Calculated properties

- CuH2AsO4 [#33], neutral vacancy on the H sublattice (V(H)) (site 1 of 2), periodic cell with 32 atoms: r2SCAN+D4 total spin moment m_s of the cell 1 Bohr magnetons, maximum local spin moment 0.293 Bohr magnetons
- ordered InP0.25Sb0.75 [#25], neutral vacancy on the Sb sublattice (V(Sb)) (site 2 of 2), periodic cell with 32 atoms: DFT (PBEsol) (remark: doubtful) total spin moment m_s of the cell 0.222 Bohr magnetons, maximum local spin moment 0.021 Bohr magnetons
- magnesium cadmium zinc oxide (Mg3CdZn2O6) [#156], neutral vacancy on the Zn sublattice (V(Zn)) (site 2 of 2), periodic cell with 36 atoms: DFT (PBE) (remark: doubtful: the moment doesn't fit the electron count, so bands are partly filled on this k-mesh) total spin moment m_s of the cell 1.509 Bohr magnetons, maximum local spin moment 0.276 Bohr magnetons
- Li5VP2O9 [#140], neutral Li self-interstitial (Li(i)), periodic cell with 34 atoms: r2SCAN meta-GGA total spin moment m_s of the cell 5 Bohr magnetons, maximum local spin moment 2.255 Bohr magnetons
- ordered Hf0.25Zr0.5Ti0.25O2 [#82], substitutional Sb on the Ti site (Sb(Ti)), 1 in every 4 substituted: DFT (PBEsol) total spin moment m_s of the cell 0.999 Bohr magnetons, maximum local spin moment 0.237 Bohr magnetons
- ordered Mg0.5Zn0.5O [#156], neutral vacancy on the Mg sublattice (V(Mg)) (site 2 of 3), periodic cell with 36 atoms: DFT (PBEsol) (remark: doubtful: the moment doesn't fit the electron count, so bands are partly filled on this k-mesh) total spin moment m_s of the cell 1.742 Bohr magnetons, maximum local spin moment 0.353 Bohr magnetons
- 2H-tin(IV) sulfide, substitutional Sb on the Sn site (Sb(Sn)), 1 in every 9 substituted: DFT-LDA (remark: doubtful) total spin moment m_s of the cell 0.000 Bohr magnetons, maximum local spin moment 0.000 Bohr magnetons
- diamond-cubic Ge [Fd-3m], neutral Ge vacancy, 32-atom cell: DFT (PBEsol) (remark: doubtful: the moment doesn't fit the electron count, so bands are partly filled on this k-mesh) total spin moment m_s of the cell 0.618 Bohr magnetons, maximum local spin moment 0.027 Bohr magnetons